Simulation summary

r2SCAN meta-GGA gives Hg16Cd15TcO16Se16 (space group P1) (remark: the magnetic order is undecided) a magnetization M of 0.1 Bohr magnetons per atom.